Calculated properties

Q: What does DFT-r2SCAN give for VAu [Pmma]?
A: The Poisson's ratio (Voigt–Reuss–Hill average) is 0.387, the longitudinal sound velocity vl (polycrystalline) is 4.336 km s⁻¹, the polycrystalline transverse sound velocity is 1.864 km s⁻¹ and the Debye temperature ΘD from the average sound velocity is 253.7 K.

Q: What does DFT-PBEsol give for AlSnO3 [P-31m]?
A: The lowest optical-branch frequency at the BZ center (negative for an imaginary mode) is 135.6 cm⁻¹, the mean electronic dielectric constant ε∞ is 4.126, the direction-averaged n(0) is 2.031 and the signed birefringence (nε − nω) is 0.273.

Q: What does HSE12s give for Na2TlPSe4 [No. 121] (pressure: 4 GPa)?
A: The calculated bandgap is 2.64 eV.

Task: estimate the DFT-HSE06 result for RhAg2 [I4/mmm] (remark: without LO-TO splitting).
Answer: maximum zone-center phonon frequency (no LO-TO splitting) 170 cm⁻¹